We ran r²SCAN on PrCoGe₂ (No. 63) and found that its ⟨q_Bader⟩(Pr) is 1.54 e, its ⟨q_Bader⟩(Co) is -0.41 e and its ⟨q_Bader⟩(Ge) is -0.56 e.
When Y4Mo2Ga3C3 (C2/c) is calculated with r²SCAN, the ⟨q_Bader⟩(Y) is 1.67 e, the ⟨q_Bader⟩(Mo) is 0.85 e, the ⟨q_Bader⟩(Ga) is -0.96 e and the ⟨q_Bader⟩(C) is -1.83 e.
When BaW₁₆O₄₂(P₂O₇)₂ (No. 12) is calculated with r2SCAN+U, the ⟨q_Bader⟩(Ba) is 1.73 e, the ⟨q_Bader⟩(W) is 3.15 e, the ⟨q_Bader⟩(P) is 3.92 e and the ⟨q_Bader⟩(O) is -1.21 e.
When Na₂Pb₂(CO₃)₃ (No. 38) is calculated with r²SCAN, the ⟨q_Bader⟩(Na) is 0.91 e, the ⟨q_Bader⟩(Pb) is 1.50 e, the ⟨q_Bader⟩(C) is 2.34 e and the ⟨q_Bader⟩(O) is -1.31 e.
When C₁₂H₁₂O₆P₂Pb (No. 15) is calculated with r2SCAN+rVV10, the ⟨q_Bader⟩(Pb) is 1.57 e, the ⟨q_Bader⟩(H) is 0.17 e, the ⟨q_Bader⟩(C) is -0.15 e, the ⟨q_Bader⟩(P) is 3.68 e and the ⟨q_Bader⟩(O) is -1.52 e.
When CoRuS4 (P21/c) is calculated with r²SCAN, the ⟨q_Bader⟩(Co) is 0.74 e, the ⟨q_Bader⟩(Ru) is 0.68 e and the ⟨q_Bader⟩(S) is -0.35 e.
When Tl2MgHgI6 (R3) is calculated with r2SCAN+rVV10, the ⟨q_Bader⟩(Tl) is 0.62 e, the ⟨q_Bader⟩(Mg) is 1.67 e, the ⟨q_Bader⟩(Hg) is 0.45 e and the ⟨q_Bader⟩(I) is -0.56 e.
When Tl2TeBr6 (P4/mnc) is calculated with r2SCAN+rVV10, the ⟨q_Bader⟩(Tl) is 0.74 e, the ⟨q_Bader⟩(Te) is 1.42 e and the ⟨q_Bader⟩(Br) is -0.48 e.
When Hg₂AlSbCl₄ (No. 60) is calculated with r2SCAN+rVV10, the ⟨q_Bader⟩(Hg) is 0.21 e, the ⟨q_Bader⟩(Al) is 2.46 e, the ⟨q_Bader⟩(Sb) is 0.38 e and the ⟨q_Bader⟩(Cl) is -0.82 e.
We ran r²SCAN on ThFe4As12 (Im-3) and found that its ⟨q_Bader⟩(Th) is 1.92 e, its ⟨q_Bader⟩(Fe) is 0.21 e and its ⟨q_Bader⟩(As) is -0.23 e.
When FeNp₂N₃ (No. 71) is calculated with r²SCAN, the ⟨q_Bader⟩(Fe) is 0.85 e, the ⟨q_Bader⟩(Np) is 1.93 e and the ⟨q_Bader⟩(N) is -1.57 e.
We ran r2SCAN+rVV10 on Rb₂Ba₃Cu₂Sb₂S₁₀ (No. 12) and found that its ⟨q_Bader⟩(Rb) is 0.83 e, its ⟨q_Bader⟩(Ba) is 1.50 e, its ⟨q_Bader⟩(Cu) is 0.46 e, its ⟨q_Bader⟩(Sb) is 1.09 e and its ⟨q_Bader⟩(S) is -0.93 e.
We ran r²SCAN on Sc3In2 (R-3m) and found that its ⟨q_Bader⟩(Sc) is 1.26 e and its ⟨q_Bader⟩(In) is -1.89 e.
When Rb₂LaCeSe₄ (No. 10) is calculated with r2SCAN+rVV10, the ⟨q_Bader⟩(Rb) is 0.79 e, the ⟨q_Bader⟩(La) is 1.86 e, the ⟨q_Bader⟩(Ce) is 1.82 e and the ⟨q_Bader⟩(Se) is -1.31 e.
We ran r²SCAN on Dy₂Ni₂In (No. 65) and found that its ⟨q_Bader⟩(Dy) is 1.44 e, its ⟨q_Bader⟩(Ni) is -1.01 e and its ⟨q_Bader⟩(In) is -0.85 e.
We ran r²SCAN on La₈CoPt₂ (No. 12) and found that its ⟨q_Bader⟩(La) is 0.71 e, its ⟨q_Bader⟩(Co) is -1.59 e and its ⟨q_Bader⟩(Pt) is -2.06 e.
We ran r²SCAN on Hg (No. 166) and found that its ⟨q_Bader⟩(Hg) is 0.00 e.
When Tl₂Sc₂SnSe₆ (No. 12) is calculated with r2SCAN+rVV10, the ⟨q_Bader⟩(Tl) is 0.60 e, the ⟨q_Bader⟩(Sc) is 1.81 e, the ⟨q_Bader⟩(Sn) is 1.40 e and the ⟨q_Bader⟩(Se) is -1.04 e.
When V₄MoCr₃ (No. 47) is calculated with r²SCAN, the ⟨q_Bader⟩(V) is 0.50 e, the ⟨q_Bader⟩(Mo) is -0.85 e and the ⟨q_Bader⟩(Cr) is -0.39 e.
We ran r²SCAN on HfNi₉Sn₂ (No. 123) and found that its ⟨q_Bader⟩(Hf) is 1.59 e, its ⟨q_Bader⟩(Ni) is -0.30 e and its ⟨q_Bader⟩(Sn) is 0.57 e.
When Y₄InSi₃ (No. 25) is calculated with r²SCAN, the ⟨q_Bader⟩(Y) is 1.53 e, the ⟨q_Bader⟩(In) is -1.37 e and the ⟨q_Bader⟩(Si) is -1.59 e.
We ran r2SCAN+rVV10 on Rb₂Ba₆Sb₅HO (No. 140) and found that its ⟨q_Bader⟩(Rb) is 0.74 e, its ⟨q_Bader⟩(Ba) is 1.31 e, its ⟨q_Bader⟩(Sb) is -1.42 e, its ⟨q_Bader⟩(O) is -1.45 e and its ⟨q_Bader⟩(H) is -0.75 e.
We ran r2SCAN+U+rVV10 on TlCoFe2Br8 (P1) and found that its ⟨q_Bader⟩(Tl) is 0.73 e, its ⟨q_Bader⟩(Co) is 1.14 e, its ⟨q_Bader⟩(Fe) is 1.31 e and its ⟨q_Bader⟩(Br) is -0.56 e.
When La₃Ni₄Si₄ (No. 71) is calculated with r²SCAN, the ⟨q_Bader⟩(La) is 1.51 e, the ⟨q_Bader⟩(Ni) is -0.61 e and the ⟨q_Bader⟩(Si) is -0.52 e.